Crystal	Symmetry	System	Method	Remark	Result
gas-phase silylation MoCp2Cl2 + SiH4 → Mo(SiH3)CpCl2 + CpH	-	-	PBE0-D3(BJ)//ωB97X-D3(BJ)	not checked against measurements	enthalpic barrier at 298 K from infinitely separated reactants along the triplet reaction path 161.6 kJ/mol
Si0.5Ge0.5(100) with every Si–Ge dimer saturated by OH (on Si) and H (on Ge), adjacent dimers in a row oppositely oriented	-	C atom (in C5H13AlO; bonded to 3 H and Al; one of 2 alike) of reacted AlMe2(OiPr) (turned into C5H14AlO2 (with OH from the slab, on Si)), adsorption density 0.82 nm⁻²	HSE06 ΔSCF on r2SCAN+rVV10 geometries	its lab check passed, but had no case like this; one random arrangement of the alloy; other products may be lower	C 1s BE (vs. E_vac of the adsorbate-free surface, one-point calibration to experiment) 287.84 eV
hexagonal GaN	-	fluorine-tin pair (F_i–Sn_Ga), charge +1, spin 1/2, about C1 symmetry, nucleus: Ga with 4 N at 1.92 to 1.97 Å, 1.94 Å from the atom with the most spin	r2SCAN on HSE06 geometries	-	⁶⁹Ga nuclear quadrupole coupling eQV_zz/h -15.9 MHz; spin density integrated over the atom's Voronoi cell -0.008 electrons
reaction Rh(acac) + HF → RhH(acac)F in the gas phase	-	acac: acetylacetonate	ωB97X-D3(BJ)	-	q(Rh) (Hirshfeld, product) 0.52 e
the aqueous cleavage of the Si-Si bond of Si(SiH3)(OH)2-SiH3 (a cluster model of silicon) by OH⁻	-	2 further explicit waters, etchant at 1 mol/L, associative path	PBE0-D3(BJ)/SMD//B3LYP-D4	this method missed its lab check	maximum Gibbs energy rise from the reactants or any minimum to a later transition state at 25 °C 51.5 kJ/mol; log₁₀(k_TST/s⁻¹) per bond (25 °C, [etchant] = 1 M) 3.8
Co(CH3N(CH3)CH2CHN(CH3)CH3)Cl2(ads) on CoSi2(110) terminated by a mixed Co/Si layer	-	-	RPBE//rev-vdW-DF2	the same calculation in rev-vdW-DF2 missed its lab check; some starts fell apart, so it may be short-lived	formation energy w.r.t. Co(s) + CH4(g) + NH3(g) + HCl(g) + H2(g) 7.04 eV
amorphous SiO2 with a surface OH density of 4.1 nm⁻²	-	band of the antisymmetric Si-O stretch of O bonded to two Si (one mode per cell) at the reacting site before the step O-H* + O-SiMe2(NMe2)* → (O)2SiMe2* + HNMe2 (earlier: SiMe2(NMe2)2 binds at O-H and loses NMe2 as HNMe2), supercell cross-section 1.5 nm²	PBEsol	such values missed their lab check in r2SCAN+rVV10; one small patch, and a learned potential made the glass	ν̃_harm 1028 cm-1
homogeneous gas-phase protolytic reaction between RuCl2(CO)3 and HI producing RuClI(CO)3 and HCl	-	-	transition-state theory with Eckart tunneling on PW6B95-D3(BJ)//ωB97X-D3(BJ)	the same calculation in ωB97M-V missed its lab check on rates; in ωB97M-V at 300 °C it's limited by collisions, so only an upper bound; overstated, as the saddle lies below the reactants	log₁₀ of the second-order rate constant (cm³ molecule⁻¹ s⁻¹) in the infinite-pressure limit at 100 °C -9.6; log₁₀ of the second-order rate constant (cm³ molecule⁻¹ s⁻¹) in the infinite-pressure limit at 200 °C -9.6; log₁₀ of the second-order rate constant (cm³ molecule⁻¹ s⁻¹) in the infinite-pressure limit at 300 °C -9.5; log₁₀ of the second-order rate constant (cm³ molecule⁻¹ s⁻¹) in the infinite-pressure limit at 400 °C -9.5
clean m-ZrO2(-111)	-	surface O atom (bonded to 2 Zr, and to Al of the adsorbate; level with the adsorbate-free surface's top heavy atom) beside intact adsorbed AlCl3, adsorption density 0.75 nm⁻²	PBEsol ΔSCF on r2SCAN+rVV10 geometries	its lab check passed, but had no case like this; at best metastable, as a reacted form is lower	O 1s BE (vs. E_vac of the adsorbate-free surface, one-point calibration to experiment) 535.44 eV; O 1s binding energy shift relative to the substrate peak 0.10 eV
monoclinic HfO2(001) surface after amination, with 3.8 bridging NH2 per nm² and 3.8 bridging OH per nm²	-	band of the O-H stretch of hydrogen-bonded OH bonded to two Hf (the lower in wavenumber of 2 such; one mode per cell) at the reacting site after the step N-H* + MoO2Cl2 → N-MoO2Cl* + HCl, supercell cross-section 1.1 nm²	PBEsol	not checked against measurements; the product may have lower forms; rough, from few k-points	in-plane IR intensity per cell (x + y) 4300 km/mol
amorphous In-Zn-O with In:Zn = 1:3	-	O atom (bonded to 1 In and 3 Zn; to 1 In and 4 Zn without the defect; 2.57 Å from the defect) at an O vacancy (charge +2; the missing O was bonded to 1 In and 4 Zn; nearest metals Zn at 2.0 Å, Zn at 2.1 Å, Zn at 2.3 Å, In at 2.4 Å and Zn at 3.0 Å)	r²SCAN	such values missed their lab check; a learned potential made the glass; includes a lasting rearrangement of the glass	nuclear quadrupole coupling constant C_Q of ¹⁷O -2.76 MHz; EFG asymmetry parameter η 0.74
monoclinic P21/c ZrO2 co-doped with Ba (3.12%) and Mo (3.12%) on the cation sublattice	-	fully relaxed, single Zr30BaMoO64 SQS	HSE06 on r2SCAN+rVV10 geometries	not checked against measurements	highest occupied state relative to that of the ferroelectric Pca2_1 phase (anion alignment) 0.07 eV; ΔE_CBM vs polar Pca21 phase (anion alignment) -0.16 eV
SiH3Br* scission to SiH2Br* + H* on Si-terminated ZrSi2 (021) (axis convention c < a < b)	-	-	harmonic transition-state theory on optB88-vdW//rev-vdW-DF2	the same calculation in rev-vdW-DF2 missed its lab check on barriers	log₁₀ of the forward rate constant k_f (s⁻¹) at 200 °C 10.4; log₁₀ of the forward rate constant k_f (s⁻¹) at 300 °C 10.8; log₁₀ of the forward rate constant k_f (s⁻¹) at 400 °C 11.0; log10(k_rev/s⁻¹) at 300 °C, per site at unit coverages 0.9; log₁₀ of the surface reaction probability per collision from the gas phase at 300 °C -0.9
Ta3B4	Immm	-	RPBE + Boltzmann transport	the same calculation in r2SCAN missed its lab check	electron mean free path in the a direction at 295 K, as the ρλ product over the electron-phonon resistivity 10.8 nm; EMFP at 295 K, ∥ b (ρλ product / phonon-limited resistivity) 10.1 nm; EMFP at 295 K, ∥ c (ρλ product / phonon-limited resistivity) 10.6 nm; electron mean free path along [100], weighted by contribution to the current, at 295 K 11.4 nm; λ_e along b (current-weighted, T = 295 K) 10.9 nm; λ_e along c (current-weighted, T = 295 K) 11.2 nm
IrCl on the (111) surface of iridium precovered with 3.9 nitrogen atoms per nm²	-	cell cross-section 1.03 nm^2	rev-vdW-DF2	-	shortest bond from adsorbate Ir to surface Ir 2.50 Å; Ir–Cl bond length in the adsorbate 2.21 Å
θ-CuAl2 symmetric tilt grain boundary (112)[1-10] with substitutional Ta on Cu sites	-	solute coverage of 1.21 nm⁻²	r²SCAN	not checked against measurements; may include another fault beside the boundary; a lower structure may exist	ΔE_seg, most stable site, referenced to the like site in bulk CuAl2 (negative for binding) -1.58 eV
the sixth transition state in the aqueous cleavage of the Si-N bond of Si(NH2)3-N(CH3)SiH3 (a cluster model of SiCN) by HF with H3O⁺	-	3 further explicit waters, etchant at 1 mol/L, its parts already together, associative path; at this point: H transfer	ωB97M-V/SMD//B3LYP-D4	-	Wiberg bond index of the Si–N bond to the leaving group 0.46; net atomic charge of the silicon centre from intrinsic atomic orbitals 1.76 e; leaving-nitrogen IAO charge -0.78 e
gaseous MoCl2(NCMe)2	-	name: bis(acetonitrile)dichloromolybdenum	binary-encounter-Bethe (BEB) theory on G0W0 levels//ωB97X-D3(BJ)	not checked against measurements	k_iz (Maxwellian, T_e = 2 eV) 2.2e-15 m³/s; k_iz (Maxwellian, T_e = 3 eV) 1.2e-14 m³/s; k_iz (Maxwellian, T_e = 5 eV) 5.8e-14 m³/s; k_iz (Maxwellian, T_e = 10 eV) 2.4e-13 m³/s
perovskite SrTiO3 with 6 Nd for Sr and 6 Al for Ti in 8 formula units	-	one quasi-random cell, stress-free, space group Amm2, pseudocubic axes a ≤ b ≤ c	PBEsol on r2SCAN+rVV10 geometries	not checked against measurements	⟨Z*_aa⟩ of Sr 2.49 e; mean Born effective charge Z*_bb of Sr 2.85 e; mean cc component of the Born effective charge tensor of Sr 2.85 e; ⟨Z*_aa⟩ of Nd 4.11 e; mean Born effective charge Z*_bb of Nd 4.20 e; mean cc component of the Born effective charge tensor of Nd 4.20 e
polar orthorhombic (Pca21) Hf0.5Zr0.5O2 with Lu on 6.25% of the cation sites and compensating vacancies on 1.56% of the O sites	-	(111) thin film, in-plane biaxial strain 0%, one Hf15Zr15Lu2O63 quasirandom supercell, homogeneous ferroelectric switching with the path passing through the tetragonal polymorph	r2SCAN+rVV10	-	volume per cation at the transition state 33.64 Å3; calculated band gap (at the transition state) 4.19 eV
amorphous ZrSiO4	-	one N2 molecule, at one cell's lowest site, centred 2.25 Å from the nearest atom of the undisturbed glass, closest contact N to O 2.49 Å	rev-vdW-DF2 on r2SCAN+rVV10 geometries	not checked against measurements; a learned potential made the glass	E(host + dissolved gas) − E(host) − E(free gas) 0.42 eV
amorphous HfO2 on single-layer WSe2	-	O atom (bonded to 3 Hf at 1.98 to 2.18 Å; 5.1 Å from the defect's centre; 3.3 Å into the amorphous HfO2 from the interface) at a Se vacancy with added 2 F (charge -1; spin moment 1 μB; 1.3 Å into the monolayer WSe2 from the interface) in a stack	r2SCAN ΔSCF on HSE06+D3(BJ) geometries	atoms' shifts narrowly missed their lab check; one small model of the interface; the mean of any spin-split line	O 1s binding energy shift relative to the average inside the defect-free amorphous HfO2 -0.11 eV
amorphous Ga-Sn-Zn-O (Ga:Sn:Zn = 1:2:4)	-	-	r²SCAN	a learned potential made the glass; not checked against measurements	mean Bader charge per Ga atom 1.95 e; mean Bader charge per Sn atom 2.53 e; mean Bader charge per Zn atom 1.32 e; mean Bader charge per O atom -1.29 e
sapphire (Al2O3)	-	substitutional sodium on the aluminum site (Na_Al), charge -1, spin 1/2, about C1 symmetry, nucleus: Na with 6 O at 2.04 to 2.25 Å, part of the defect, 2.1 Å from the atom with the most spin	r2SCAN on HSE06 geometries	-	²³Na quadrupolar coupling constant C_Q 5.42 MHz; spin density integrated over the atom's Voronoi cell 0.011 electrons
rutile TiO2	P4_2/mnm	substitutional cobalt on the titanium site (Co_Ti), overall spin moment 3 μB when the defect charge is +2, 2 μB when it is +1	DD-r2SCAN	the same atoms are lower as another defect; one charge is never the lowest (negative U); the carrier changes its orbital on the way; depends on the cell's size; the host also self-traps holes; from an extrapolated curve; such barriers missed their lab check, and real ones can be far lower	E_b,p (classical, CC diagram, q = +1 before capture) 0.05 eV; E_b (Marcus), hole capture, q = +1 0.05 eV
Ta_3 on clean β-Si3N4(0001)	-	most stable configuration found, no reaction with the surface	rev-vdW-DF2	the same calculation in r2SCAN+rVV10 missed its lab check; the intact adatom is only metastable; rests on an intact structure that is metastable against reacting with the surface; the surface is metastable, as it has a lower form	cluster binding energy per atom vs. separated adatoms on the surface (positive = bound) -0.64 eV
amorphous In-Ga-Zn-O (In:Ga:Zn = 2:1:3)	-	O atom (bonded to 2 In, 1 Ga and 1 Zn; to 2 In and 1 Ga without the defect; 3.72 Å from the defect) at interstitial H (charge -1; as a hydroxyl; nearest metals Zn at 2.5 Å, Ga at 2.7 Å, Zn at 2.7 Å, In at 2.9 Å and In at 2.9 Å)	HSE06 on r2SCAN geometries	such values missed their lab check; a learned potential made the glass; it may ionize in a larger cell; metals trap two of the electrons, and in HSE06 such forms are almost never as stable as charge +1; includes a lasting rearrangement of the glass	nuclear quadrupole coupling constant C_Q of ¹⁷O 3.85 MHz
clean Ge(001)-2×1	-	band of the Si-C stretch of CH3 bonded to Si (mixed with the wag of SiH2 bonded to C and Ge; one mode per cell) at the reacting site after the step SiH3CH3(g) → SiH2CH3* + H* (at the two atoms of one dimer (bare Ge and bare Ge)), 2.6 nm² cell	PBEsol	the product may have lower forms	ν̃_harm 693 cm-1
thermal ALD of RhAl on Al/Rh-terminated RhAl(110) from [RhCl(PF3)2]2, then AlH3(N(CH3)3)	-	doses: 10 Pa for 2 s then 100 Pa for 10 s, with 5 s purges	a mean-field microkinetic model on optB88-vdW//rev-vdW-DF2 (worse than guessing on published processes)	this model missed its lab check; growth from the precursor alone may be false; growth, off the film's composition, with solid C favoured; the amount may depend on the film's assumed reach; the co-reactant alone keeps depositing its own metal; the cycles swing, perhaps falsely, and their mean is taken	net Al gain per ALD cycle at a substrate temperature of 100 °C 6.5 atoms/nm²; net Rh gain per ALD cycle at a substrate temperature of 100 °C 1.2 atoms/nm²
low-density amorphous InGaZnO4 (5.24 g/cm³)	-	O atom (neighbours Zn at 1.95 Å (which has 4 O), Zn at 1.96 Å (3 O), Zn at 2.05 Å (3 O), In at 2.13 Å (5 O); 3.35 Å from the defect) at an O vacancy (charge 0; the missing O was bonded to 1 In and 2 Zn; nearest metals Zn at 1.6 Å, In at 1.8 Å, Zn at 2.1 Å, Zn at 3.8 Å and In at 4.0 Å)	LAK with a full core hole on r2SCAN geometries	such values missed their lab check; a learned potential made the glass	change in oxygen K-edge X-ray absorption onset energy from that of the same atom without the defect -0.07 eV; O K-edge XAS centroid shift vs. the same atom in the defect-free structure 0.36 eV
formation of PtH(GeH3)Cl2(CO) from PtCl2(CO) and GeH4 by gas-phase oxidative addition	-	-	r2SCAN-D4//ωB97X-D3(BJ)	the same calculation in ωB97M-V missed its lab check on transition metals' reaction enthalpies; a species has a lower, rearranged form; the bond is only partly broken in the product	ΔH_r(T = 298 K) -126.3 kJ/mol
dissociation of adsorbed CH3OH into adsorbed CH3O and H on O-precovered Mo(110) (8.0 O atoms per nm²)	-	cell cross-section 1.12 nm^2	optB88-vdW//rev-vdW-DF2	the same calculation in rev-vdW-DF2 missed its lab check on clean surfaces' barriers; any barrier to entering the layer is left out	E_TS relative to the gas-phase reactant -0.29 eV